DFT results

At the RPBE on rescaled r2SCAN geometries level, Br trapped at a vacancy of Sc in Al3Sc in Pm-3m (Br next to 12 Al, including the vacancy's formation, Br taken from HBr with release of H2, removed Sc referred to the pure element) (remark: not checked against measurements) shows an E_sol (no ZPE) of 4.46 eV and a ΔE_sol (with r2SCAN ZPE correction) of 4.46 eV.
According to r2SCAN meta-GGA, an interstitial bromine atom in cubic ZrN (zirconium nitride) in Fm-3m (lowest-energy site, kick-out configuration with Br on the N site, Br coordinated by 4 N and 6 Zr, host N displaced from lattice sites, Br from HBr releasing H2) (remark: not checked against measurements; the small cell strains the interstitial, raising its energy) has an E_sol (no ZPE) of 9.42 eV and a heat of solution with zero-point correction of 9.44 eV.
According to PBEsol on r2SCAN geometries, a cadmium dopant on a palladium site in hexagonal Pd2Si (palladium silicide) in P-62m (most stable of the symmetry-inequivalent sites) (remark: not checked against measurements) has a dissolution energy of Cd with elemental bulk Cd and Pd as reference states of 1.07 eV.
At the PBEsol on r2SCAN geometries level, indium interstitial in amorphous Zr41Si11N48 (optimized from starting points in the largest free-volume pockets, avg. over sites) (remark: not checked against measurements; a learned potential made the glass; the glass settled further at some sites) shows a solution energy relative to bulk In of 1.19 eV.
According to optB86b-vdW on r2SCAN geometries, a cobalt dopant on an iridium site in orthorhombic IrSi (iridium silicide) in Pnma (remark: not checked against measurements) has a dissolution energy of Co with elemental bulk Co and Ir as reference states of 0.35 eV.
According to r2SCAN+rVV10 on rescaled r2SCAN geometries, C bound to the Ti vacancy in orthorhombic TiSi2 (titanium silicide) in Cmcm (C coordinated by 3 Si and 2 Ti, vacancy formation energy included, C from CH4 releasing H2, removed Ti referenced to elemental Ti) (remark: not checked against measurements) has an E_sol (no ZPE) of 6.06 eV and a ΔE_sol (with r2SCAN ZPE correction) of 5.53 eV.
At the RPBE on r2SCAN geometries level, a platinum dopant on a nitrogen site in tetragonal Nb4N3 (niobium nitride) in I4/mmm (most stable of the symmetry-inequivalent sites) (remark: not checked against measurements) shows a heat of solution of platinum (references: bulk Pt, N2) of 5.79 eV.
At the HSE06 on r2SCAN geometries level, cobalt interstitial in amorphous GeS2 (total charge -1, EF halfway between the band edges, sample mean over cells with the metal at each cell's lowest-energy site) (remark: not checked against measurements; a learned potential made the glass; the guest binds to a flaw of the glass in some cells) shows an incorporation energy relative to an isolated Co atom of -3.77 eV.
At the RPBE on rescaled r2SCAN geometries level, S bound to the Ti vacancy in orthorhombic TiSi (titanium silicide) in Pnma (S coordinated by 1 Si + 4 Ti, Si host atoms displaced from ideal positions, incl. vacancy formation energy, S supplied by H2S with H2 given off, removed Ti referred to pure Ti) (remark: not checked against measurements) shows an E_sol (no ZPE) of 3.53 eV and a ΔE_sol (with r2SCAN ZPE correction) of 3.45 eV.
According to PBEsol on r2SCAN geometries, a silver dopant on a niobium site in hexagonal NbN (niobium nitride) in P-6m2 (rich limits from the elemental reference phases or the onset of spontaneous vacancy formation, neglecting secondary compound phases) (remark: not checked against measurements) has a solution energy of Ag under Nb-rich conditions, relative to bulk Ag of 4.92 eV and a solution energy of Ag under N-rich conditions, relative to bulk Ag of 2.26 eV.
According to r2SCAN+rVV10, one Ar atom in amorphous GeSe (at one cell's lowest site, centred 3.36 Å from the nearest atom of the undisturbed glass, closest contact Ar to Se 3.46 Å) (remark: not checked against measurements; a learned potential made the glass) has an incorporation energy relative to the isolated gas species (negative if bound) of -0.19 eV and a change in zero-point energy on dissolution of 0.01 eV.
At the DD-PBE0 on r2SCAN geometries level, an extra Rh atom in hydrogenated amorphous silicon carbonitride (SiCN:H) with 21% H (charge -1, Fermi level at mid-gap, mean over cells' lowest sites) (remark: not checked against measurements; the glass is a bond-switching model; the guest binds to a flaw of the glass in some cells) shows an incorporation energy relative to an isolated Rh atom of -5.53 eV.
At the PBEsol on r2SCAN geometries level, an interstitial zinc atom in hexagonal NbSi2 (niobium silicide) in P6222 (remark: not checked against measurements) shows a solution energy of Zn relative to bulk Zn of 3.34 eV.
According to optB86b-vdW on r2SCAN geometries, an osmium dopant on a molybdenum site in hexagonal MoP (molybdenum phosphide) in P-6m2 (rich limits from the elemental reference phases or the onset of spontaneous vacancy formation, neglecting secondary compound phases) (remark: not checked against measurements) has a solution energy of Os under Mo-rich conditions, relative to bulk Os of 1.55 eV and a solution energy of Os under P-rich conditions, relative to bulk Os of 0.18 eV.
At the PBEsol on r2SCAN geometries level, Bi on N's site in TiN in Fm-3m (rich limits set by the pure elements or spontaneous vacancies, ignoring other compounds) (remark: not checked against measurements) shows a solution energy of Bi under Ti-rich conditions, relative to bulk Bi of 10.03 eV and a solution energy of Bi under N-rich conditions, relative to bulk Bi of 12.57 eV.
At the r2SCAN+rVV10 on r2SCAN geometries level, an extra Ir atom in amorphous CaMgSi2O6 (charge +3, Fermi level at mid-gap, mean over cells' lowest sites) (remark: not checked against measurements; a learned potential made the glass) shows a solution energy relative to bulk Ir of 4.91 eV and an incorporation energy relative to an isolated Ir atom of -2.67 eV.
According to RPBE on r2SCAN geometries, Cd on Zr's site in ZrB2 in P6/mmm (rich limits set by the pure elements or spontaneous vacancies, ignoring other compounds) (remark: not checked against measurements; may not be converged with the cell's size) has a solution energy of Cd under Zr-rich conditions, relative to bulk Cd of 5.52 eV and a solution energy of Cd under B-rich conditions, relative to bulk Cd of 2.53 eV.
At the r2SCAN meta-GGA level, interstitial Os in WN in Pm-3m (remark: not checked against measurements; a lower, disordered structure isn't counted; a lower resting form isn't counted; it pushes an atom of W off its site) shows a solution energy of Os relative to bulk Os of 2.48 eV.
At the RPBE on r2SCAN geometries level, a germanium dopant on an aluminum site in cubic intermetallic ScAl in Pm-3m (rich limits from the elemental reference phases or the onset of spontaneous vacancy formation, neglecting secondary compound phases) (remark: not checked against measurements) shows a solution energy of Ge under Sc-rich conditions, relative to bulk Ge of -0.94 eV and a solution energy of Ge under Al-rich conditions, relative to bulk Ge of -0.08 eV.
According to r2SCAN+rVV10 on r2SCAN geometries, an extra Rh atom in densified amorphous SiO2 (charge +3, Fermi level at mid-gap, mean over cells' lowest sites) (remark: not checked against measurements; the glass is a bond-switching model) has a solution energy relative to bulk Rh of 9.20 eV and an incorporation energy relative to an isolated Rh atom of 3.41 eV.
According to PBEsol on r2SCAN geometries, an indium dopant on a silicon site in hexagonal TaSi2 (tantalum silicide) in P6222 (rich limits from the elemental reference phases or the onset of spontaneous vacancy formation, neglecting secondary compound phases) (remark: not checked against measurements) has a solution energy of In under Ta-rich conditions, relative to bulk In of 1.13 eV and a solution energy of In under Si-rich conditions, relative to bulk In of 2.00 eV.
According to optB86b-vdW on r2SCAN geometries, Zr on Al's site in RuAl in Pm-3m (remark: not checked against measurements) has a dissolution energy of Zr with elemental bulk Zr and Al as reference states of -0.08 eV.
At the r2SCAN+rVV10 on r2SCAN geometries level, an extra Ir atom in amorphous SiOCN with 11% H (charge -1, Fermi level at mid-gap, mean over cells' lowest sites) (remark: not checked against measurements; the glass is a bond-switching model) shows a solution energy relative to bulk Ir of 2.93 eV and an incorporation energy relative to an isolated Ir atom of -4.65 eV.
At the r2SCAN+rVV10 on r2SCAN geometries level, an extra W atom in OSG (SiCOH) in which one quarter of the bridges are CH2 (q = 0, average of the lowest-energy sites of the cells) (remark: not checked against measurements; the glass is a bond-switching model) shows a solution energy relative to bulk W of 4.84 eV and an incorporation energy relative to an isolated W atom of -3.51 eV.